Simulation summary

formula; symmetry; case; functional; remark; result
MoReS₃Se; Pmm2; bismuth dopant on a rhenium site (next to 4 S and 2 Se), 1 in 4; DFT (r2SCAN); -; density of states within about 0.4 eV of the Fermi level 0.361 states/eV per atom
SbS₂; C2/m; ultrathin sheet, 4 layers; HSEsol; -; theoretical band gap 1.64 eV
Cd₂P₃I(010) surface; C2/c; 9.3 Å film; BEEF-vdW; -; electron affinity 4.52 eV
magnesium niobium nitride Mg₂NbN₃; C2/c; -; DFT (r2SCAN); -; energy of formation -1.30 eV/atom
BaAg₂GeSe₄; I222; bismuth dopant on a selenium site, 1 in 16; rev-vdW-DF2; doubtful: it includes the strain energy of another functional's geometry; substitution energy 1.88 eV
Hf4InGaN2; P-6m2; O substituting for N, 1 in 8; DFT (r2SCAN); -; "lattice constant a 3.216 Å; lattice constant c 14.34 Å; mean distance from the doped site to its 6 nearest neighbours 2.287 Å; change in volume per atom -0.045 %"
Mg2ZnSi; -; (010) film, about 8 Å thick (on the ordered crystal's own axes), with Cd for the outermost Mg; DFT-PBEsol; -; work function 4.48 eV
ruthenium copper oxide RuCuO₄; -; (010)-oriented film, about 9 Å thick ({100} on the underlying tetragonal axes); SCAN+rVV10; -; work function 6.54 eV